Calculated properties

Crystal; Symmetry; Case; Theory; Remark; Result
Zr2OsCu; P4/mmm; -0.8% uniaxial strain along [110]; DFT-PBE; -; "strain energy 0.593 meV/atom; uniaxial stress σ (positive in tension) -1.284 GPa"
FeCoNiAl; P4mm; strained +1.5% in shear between [100] and [001]; EAM (force field); -; "strain energy 0.769 meV/atom; stress in shear 1.332 GPa"
W4S3Se5; P3m1; -1% biaxial strain in the (0001) plane; PET-OMat-S+D3(BJ) (machine-learned potential); -; "strain energy 2.921 meV/atom; average in-plane stress (tensile positive) -2.487 GPa"
GeSi4C; P3m1; (0001) in-plane biaxial strain of +2%, no out-of-plane cell relaxation; DFT-PBEsol; doubtful; strain energy 8.546 meV/atom
HfNiGeSi; Pm; (001)-plane biaxial strain: +1.2%; DFT-PBE; doubtful; strain energy 2.045 meV/atom
ordered Mg0.5Zn0.5O; I41/amd; +1% [100] uniaxial strain, lateral dimensions fixed; DFT-PBEsol; -; "strain energy 0.663 meV/atom; uniaxial stress σ (positive in tension) 2.587 GPa"
GaSbSe2Te; -; sheet, biaxially strained in plane by +4.5%; DFT (LDA); -; "strain energy 30.49 meV/atom; mean in-plane 2D stress (positive = tensile) 3.683 N/m"
ordered Ge0.25Si0.75O2; Pmmm; (001)-plane biaxial strain: +2.4%; PET-OMAD-S+D3(BJ) (machine-learned potential); -; "strain energy 21.83 meV/atom; average in-plane stress (tensile positive) 17.23 GPa"